Co21B6Sb2 in Fm-3m by DFT-r2SCAN -> total spin magnetic moment with spin-orbit coupling 24.35 μB per formula unit
SnV6Ge in Pm-3 by DFT-r2SCAN -> total spin magnetic moment with spin-orbit coupling 0.95 μB per formula unit
Au2Cl13 in P-1 by r²SCAN+rVV10 -> total spin magnetic moment with spin-orbit coupling 0.96 μB per formula unit
Ir2RhNi3 in Fddd by DFT-r2SCAN -> total spin magnetic moment with spin-orbit coupling 0.79 μB per formula unit
Sr2RuIrSi2 in P-4m2 by DFT-r2SCAN -> total spin magnetic moment with spin-orbit coupling 0.53 μB per formula unit
Y5Sb2Te2 in Cmce by r²SCAN+rVV10 -> total spin magnetic moment with spin-orbit coupling 0.80 μB per formula unit
ZrSb in Cmcm by DFT-r2SCAN -> total spin magnetic moment with spin-orbit coupling 0.18 μB per formula unit
Mn8PoO16 in P-1 by r²SCAN+U -> total spin magnetic moment with spin-orbit coupling 26.04 μB per formula unit
Pt2Rh3Fe3 in Pmmm by DFT-r2SCAN -> total spin magnetic moment with spin-orbit coupling 3.35 μB per formula unit
PdIr3Y4 in P4/mmm by DFT-r2SCAN -> total spin magnetic moment with spin-orbit coupling 0.43 μB per formula unit
CuCr3Ta2 in P63/mmc by DFT-r2SCAN -> total spin magnetic moment with spin-orbit coupling 0.27 μB per formula unit
PtNi4Y in Cmmm by DFT-r2SCAN -> total spin magnetic moment with spin-orbit coupling 1.81 μB per formula unit
Fe4Sb3 in C2/m by DFT-r2SCAN -> total spin magnetic moment with spin-orbit coupling 10.27 μB per formula unit
Cu2BiO3 in P21/c by DFT-r2SCAN -> total spin magnetic moment with spin-orbit coupling 0.99 μB per formula unit
Hf4C2S in R-3m by DFT-r2SCAN -> total spin magnetic moment with spin-orbit coupling 0.26 μB per formula unit
HfAg3Br2F6 in C2/m by DFT-r2SCAN -> total spin magnetic moment with spin-orbit coupling 0.92 μB per formula unit
Mg2HfNi9 in R-3m by DFT-r2SCAN -> total spin magnetic moment with spin-orbit coupling 2.84 μB per formula unit
Nb2Ni2Sn in P42/mnm by DFT-r2SCAN -> total spin magnetic moment with spin-orbit coupling 0.40 μB per formula unit
Na3Ca2TeO6 in C2/m by DFT-r2SCAN -> total spin magnetic moment with spin-orbit coupling 0.83 μB per formula unit
PbAl3B4O12 in R32 by DFT-r2SCAN -> total spin magnetic moment with spin-orbit coupling 0.74 μB per formula unit
Fe19TaSc4P12 in Pm by DFT-r2SCAN -> total spin magnetic moment with spin-orbit coupling 3.78 μB per formula unit
Fe3Sb in Fm-3m by DFT-r2SCAN -> total spin magnetic moment with spin-orbit coupling 7.25 μB per formula unit
Sn2PdY2 in C2/m by DFT-r2SCAN -> total spin magnetic moment with spin-orbit coupling 0.54 μB per formula unit
La6SnAs4 in Cmcm by r²SCAN+rVV10 -> total spin magnetic moment with spin-orbit coupling 0.81 μB per formula unit